Calculated properties

sapphire (aluminum oxide), Al-site La neighboring a Cu interstitial defect (La_Al–Cu_i), charge 0, spin 1/2, about C1 symmetry, nucleus: La with 9 O at 2.15 to 2.95 Å, part of the defect, 2.78 Å from the atom with the most spin | r2SCAN on HSE06 geometries (remark: hardly checked against measurements for such a metal; this charge is never the stable one; the isotropic part lacks core polarization) | isotropic ¹³⁹La hyperfine coupling a: 167 MHz | axial ¹³⁹La hyperfine coupling b (A∥ = a + 2b): 18.1 MHz